Simulation summary

DFT-r2SCAN run on zinc-blende GaP (space group F-43m) finished: directionally averaged hole effective mass (harmonic mean) = 0.223 m0, Voigt–Reuss–Hill shear modulus = 56.01 GPa, Young's modulus E in the Hill approximation = 139.3 GPa, C11 = 143.0 GPa, C12 = 64.07 GPa, C44 = 70.84 GPa; vs expt.: hole mass 0.67 m_e (300 K), shear modulus 56.5 GPa, Young's modulus 142.9 GPa (zincblende, isotropic polycrystal average), C11 141.2 GPa (cubic ZnS structure), C12 62.53 GPa (single crystal, 300 K), C44 70.47 GPa (single crystal, 300 K)
SevenNet-0+D3(BJ) (machine-learned potential) run on Cu2InAlO4 (space group Imm2), (100)-plane biaxial strain: -0.5% finished: energy relative to the unstrained structure = 0.633 meV atom⁻¹, average in-plane normal stress (+ tensile, − compressive) = -1.704 GPa
DFT-PBEsol run on In2AlAs3 (space group P3m1) finished: Voigt–Reuss–Hill shear modulus = 30.16 GPa, Young's modulus E in the Hill approximation = 77.64 GPa, C11 = 106.8 GPa, C12 = 40.83 GPa, C13 = 34.19 GPa
DFT-PBEsol run on SbInSe2Te, two-dimensional (2D) nanosheet, in-plane ε_xx = ε_yy = +1% (remark: doubtful) finished: electron affinity = 5.1 eV
DFT-PBE run on Al3P2As (space group P3m1), ε_[1-100] = -1.5%, uniaxial finished: calculated lowest direct bandgap = 1.759 eV
MS2 run on Cd2ZnS2Se (space group P3m1) (remark: doubtful: it includes the strain energy of another functional's geometry) finished: heat of formation = -0.6 eV per atom
optB88-vdW run on AlB2-type HfB2 (space group P6/mmm) finished: lowest zone-center optical phonon frequency (negative if imaginary) = 431.0 cm⁻¹
PET-OMAD-S (machine-learned potential) run on Al3AsSb2 (space group P3m1), (10-10)-plane biaxial strain: -1% finished: energy relative to the unstrained structure = 1.858 meV atom⁻¹, average in-plane normal stress (+ tensile, − compressive) = -1.106 GPa
DFT-PBEsol run on Y7AlN8 (space group Cm) finished: directionally averaged hole effective mass (harmonic mean) = 0.447 m0
DFT-r2SCAN run on SiTe3S (space group Cm) finished: average DOS within approximately ±0.2 eV of the Fermi level = 0.298 states/eV per atom
DFT-PBEsol run on WSeO6 (space group P6/mmm) finished: heat of formation = -1.1 eV per atom
PW91 run on TaGe2 (space group I4/mmm), keeping the WGe2 lattice finished: average DOS within approximately ±0.2 eV of the Fermi level = 0.267 states/eV per atom, Fermi-surface average of v_F = 8.054 10⁵ m/s
MACE-MPA-0 (machine-learned potential) run on Mg3ZnSe4 (space group P-6m2) finished: lowest zone-center optical phonon frequency (negative if imaginary) = -74.49 cm⁻¹
CHGNet 0.3.0 (machine-learned potential) run on Ba3WO6 (space group R-3), (0001)-plane biaxial strain: +1.6% finished: volume = 20 Å3/atom
PBE+U run on LiEuAs (space group Pnma) finished: highest spin moment of any atom = 6.740 μ_B
WC run on Ru, at a pressure of 12 GPa finished: average DOS within approximately ±0.2 eV of the Fermi level = 0.772 states/eV per atom